{"compound": "LiAgCu₁₆", "space_group": "#12", "method": "WC", "D(E) averaged from about 0.4 eV below to about 0.4 eV above EF [states/eV per atom]": 0.289}
{"compound": "HfCu₄Al", "space_group": "#216", "method": "DFT (LDA)", "D(E) averaged from about 0.4 eV below to about 0.4 eV above EF [states/eV per atom]": 0.455}
{"compound": "Mg₄NiAu₂", "space_group": "#166", "system": "neutral Au antisite on the Ni site, 28-atom cell", "method": "LDA (VWN)", "D(E) averaged from about 0.4 eV below to about 0.4 eV above EF [states/eV per atom]": 0.341}
{"compound": "SrAg₅Al₇", "space_group": "#44", "system": "Pd at the Ag position (12-fold site), 20% Pd", "method": "hybrid DFT (HSE06)", "D(E) averaged from about 0.4 eV below to about 0.4 eV above EF [states/eV per atom]": 0.252}
{"compound": "CaPd₇", "space_group": "#225", "system": "Au at the Pd position (next to 12 Pd), 1 in 28", "method": "r2SCAN+rVV10", "D(E) averaged from about 0.4 eV below to about 0.4 eV above EF [states/eV per atom]": 1.068}
{"compound": "cubic BaFeO₃", "space_group": "#221", "system": "In at the Fe position, 1 in 8", "method": "WC", "D(E) averaged from about 0.4 eV below to about 0.4 eV above EF [states/eV per atom]": 0.205, "spin polarization ratio near the Fermi energy [%]": -8.27, "total magnetic moment per cell [μ_B]": 25.61, "maximum local spin moment [μ_B]": 3.070}
{"compound": "WAl₅", "space_group": "#182", "method": "hybrid DFT (HSE06)", "D(E) averaged from about 0.4 eV below to about 0.4 eV above EF [states/eV per atom]": 0.162}
{"compound": "BaZn2Ga6", "space_group": "P4/mmm", "system": "Li substituting for Ga (10-fold site), 1 in 24", "method": "r2SCAN+SOC", "D(E) averaged from about 0.4 eV below to about 0.4 eV above EF [states/eV per atom]": 0.308}
{"compound": "TaRu₃Al₂", "space_group": "#123", "system": "Zr at the Ta position, 1 in 4", "method": "r2SCAN+SOC", "D(E) averaged from about 0.4 eV below to about 0.4 eV above EF [states/eV per atom]": 0.428}
{"compound": "Sr₂CuNi₃Sb₄", "space_group": "#21", "method": "optB86b-vdW", "D(E) averaged from about 0.4 eV below to about 0.4 eV above EF [states/eV per atom]": 0.487}
{"compound": "Ti₂SiAs₃", "space_group": "#115", "system": "neutral O interstitial defect, 24-atom cell", "method": "DFT (r2SCAN)", "D(E) averaged from about 0.4 eV below to about 0.4 eV above EF [states/eV per atom]": 0.321}
{"compound": "Au6CuSn12", "space_group": "R-3", "method": "r2SCAN+rVV10", "remark": "doubtful", "D(E) averaged from about 0.4 eV below to about 0.4 eV above EF [states/eV per atom]": 0.365}
{"compound": "Co₁₁Cu₃", "space_group": "#187", "method": "r2SCAN+rVV10", "D(E) averaged from about 0.4 eV below to about 0.4 eV above EF [states/eV per atom]": 0.747, "spin polarization ratio near the Fermi energy [%]": -64.06, "maximum local spin moment [μ_B]": 1.898}
{"compound": "PdTe2", "space_group": "P-3m1", "system": "Au substituting for Pd, 1 in 9", "method": "rev-vdW-DF2", "D(E) averaged from about 0.4 eV below to about 0.4 eV above EF [states/eV per atom]": 0.505}
{"compound": "Ca₃N", "space_group": "#193", "system": "neutral vacancy on the N sublattice, 24-atom cell", "method": "HSEsol", "D(E) averaged from about 0.4 eV below to about 0.4 eV above EF [states/eV per atom]": 0.482}
{"compound": "Ca₈Sb₅Te", "space_group": "#82", "system": "neutral vacancy on the Sb sublattice (site 1 of 2), 28-atom cell", "method": "DFT (r2SCAN)", "remark": "doubtful: the average over energy may be far from the value at the Fermi level itself, and can even change the other way", "D(E) averaged from about 0.4 eV below to about 0.4 eV above EF [states/eV per atom]": 0.103}
{"compound": "MgAgBi", "space_group": "#129", "system": "S at the Bi position, 1 in 8", "method": "DFT-PBEsol", "D(E) averaged from about 0.4 eV below to about 0.4 eV above EF [states/eV per atom]": 0.274}
{"compound": "Sr₂Pt₄NiGe₃", "space_group": "#115", "system": "neutral interstitial Sr, 30-atom cell", "method": "BEEF-vdW", "D(E) averaged from about 0.4 eV below to about 0.4 eV above EF [states/eV per atom]": 0.500}
{"compound": "A15 Nb3Al", "space_group": "Pm-3n", "system": "Li substituting for Al, 6.25% Li", "method": "DFT (r2SCAN)", "D(E) averaged from about 0.4 eV below to about 0.4 eV above EF [states/eV per atom]": 1.188}
{"compound": "L12 PdCu3", "space_group": "Pm-3m", "system": "Li substituting for Pd, 1 in 8", "method": "DFT (r2SCAN)", "D(E) averaged from about 0.4 eV below to about 0.4 eV above EF [states/eV per atom]": 0.312}
{"compound": "LaSc3Al8", "space_group": "P3m1", "system": "neutral La-on-Sc antisite (next to 12 Al, 3 La and 1 Sc), 36-atom cell", "method": "optB86b-vdW", "D(E) averaged from about 0.4 eV below to about 0.4 eV above EF [states/eV per atom]": 0.579}
{"compound": "V6PtIn", "space_group": "Pm-3", "system": "neutral Pt-on-In antisite, 32-atom cell", "method": "vdW-DF", "D(E) averaged from about 0.4 eV below to about 0.4 eV above EF [states/eV per atom]": 1.254}
{"compound": "V2WSi5Ge", "space_group": "C2", "method": "vdW-DF3-opt1", "D(E) averaged from about 0.4 eV below to about 0.4 eV above EF [states/eV per atom]": 0.414}
{"compound": "HfFeIrGa", "space_group": "#216", "system": "Co at the Ir position, 1 in 8", "method": "DFT-PBEsol", "D(E) averaged from about 0.4 eV below to about 0.4 eV above EF [states/eV per atom]": 0.310}
{"compound": "BaFeRhAs2", "space_group": "I-4m2", "method": "DFT-PBEsol", "D(E) averaged from about 0.4 eV below to about 0.4 eV above EF [states/eV per atom]": 0.599}
{"compound": "Hf₃Zr₃NbN₈", "space_group": "#166", "method": "rev-vdW-DF2", "D(E) averaged from about 0.4 eV below to about 0.4 eV above EF [states/eV per atom]": 0.307}
{"compound": "Y2VIr3", "space_group": "R-3m", "method": "HISS+SOC", "D(E) averaged from about 0.4 eV below to about 0.4 eV above EF [states/eV per atom]": 0.427}
{"compound": "Au₃SnSb₂", "space_group": "#139", "system": "Ga at the Sn position, 1 in 5", "method": "DFT (r2SCAN)", "D(E) averaged from about 0.4 eV below to about 0.4 eV above EF [states/eV per atom]": 0.425}
{"compound": "IrGe4", "space_group": "P3121", "system": "Sc substituting for Ir, 1 in 6", "method": "rev-vdW-DF2", "D(E) averaged from about 0.4 eV below to about 0.4 eV above EF [states/eV per atom]": 0.321}
{"compound": "Ca₂Pd₃Si", "space_group": "#166", "method": "DFT (r2SCAN)", "D(E) averaged from about 0.4 eV below to about 0.4 eV above EF [states/eV per atom]": 0.340}
{"compound": "BaMo₆Te₈", "space_group": "#148", "system": "neutral Mo antisite on the Te site (3-fold site), 30-atom cell", "method": "DFT (r2SCAN)", "remark": "doubtful: the average over energy may be far from the value at the Fermi level itself, and can even change the other way", "D(E) averaged from about 0.4 eV below to about 0.4 eV above EF [states/eV per atom]": 0.291}
{"compound": "Pd₅Si", "space_group": "#63", "system": "Pb at the Si position, 1 in 6", "method": "hybrid DFT (HSE06)", "D(E) averaged from about 0.4 eV below to about 0.4 eV above EF [states/eV per atom]": 0.443}